Simulation summary

Within r²SCAN+SOC, tetragonal SrAgPtSi2 (space group I-4m2) is found to have a density of states within about 0.2 eV of the Fermi level of 0.436 states/eV per atom.